{"formula": "isolated slab with 6 metal-atom layers built from bulk ferroelectric Pca21 HfO2 in the (100) orientation", "case": "polar axis c, at +1.5% biaxial strain, bare", "xc": "one-shot HSE06 on r2SCAN+rVV10 orbitals and geometries", "remark": "not checked against measurements; it may have no barrier to the lower form; only metastable; the k-mesh can miss a band edge", "energy from the valence band maximum to the vacuum level (average of both surfaces) [eV]": 8.27, "electron affinity averaged over both surfaces [eV]": 2.80, "calculated bandgap energy (counting any surface states) [eV]": 5.5}
{"formula": "a free-standing (-101) film of 12 cation layers cut from monoclinic (P21/c) ZrO2", "case": "bare", "xc": "one-shot HSE06 on r2SCAN+rVV10 orbitals and geometries", "remark": "not checked against measurements; the k-mesh can miss a band edge", "energy from the valence band maximum to the vacuum level (average of both surfaces) [eV]": 7.34, "electron affinity averaged over both surfaces [eV]": 1.92, "calculated bandgap energy (counting any surface states) [eV]": 5.4}
{"formula": "a free-standing (001) film of 6 cation layers cut from monoclinic (P21/c) Hf0.5Zr0.5O2", "case": "Hf and Zr in alternate planes, bare", "xc": "one-shot HSE06 on r2SCAN+rVV10 orbitals and geometries", "remark": "this method missed its lab check; the k-mesh can miss a band edge", "bulk-based ionization potential (IP) of the surface with higher E_vac [eV]": 8.46, "ionisation energy I from bulk Ev at the face with lower E_vac [eV]": 8.36}
{"formula": "free-standing fluorite-type CeO2 (Fm-3m) nanosheet with (110) faces and 8 cation layers", "case": "with 1 × (O replaced by 2 Cl) on each face per 42 Å² cell", "xc": "one-shot HSE06 on r2SCAN+rVV10 orbitals and geometries", "remark": "not checked against measurements; the k-mesh can miss a band edge", "energy from the valence band maximum to the vacuum level (average of both surfaces) [eV]": 8.74}
{"formula": "isolated slab with 6 metal-atom layers built from bulk ferroelectric Pca21 Hf0.5Zr0.5O2 in the (001) orientation", "case": "polar axis c, Hf and Zr in alternate planes, 1×2 cell, with 2 × (OH⁻ added on the positive face and H⁺ added on the negative face), doped with 2 La for Hf and 1 O vacancy per 53 Å² cell, dopants in the outermost cation layer at the polarization's negative face", "xc": "r2SCAN+rVV10", "remark": "not checked against measurements; sensitive to the arrangement of H; the k-mesh can miss a band edge", "ionization energy at the positive polar face [eV]": 6.58, "ionization energy of the negative polar surface [eV]": 5.27, "electron affinity of the positive polar surface [eV]": 2.65, "electron affinity (EA) on the face with negative polarisation charge [eV]": 1.34, "calculated bandgap energy (counting any surface states) [eV]": 3.9}